Calculated properties

compound, symmetry, case, functional, result
COSe, "R3m, No. 160", (10-10)-plane biaxial strain: +1.5%, HSE06+D3, calculated E_g (direct) 5.523 eV; strain energy E_s 0.152 meV/atom; average in-plane stress (σ_xx + σ_yy)/2 (tensile > 0) 0.175 GPa
Mn2NiSi, "I4/mmm, No. 139", -, LDA, atomic volume 11 A^3/atom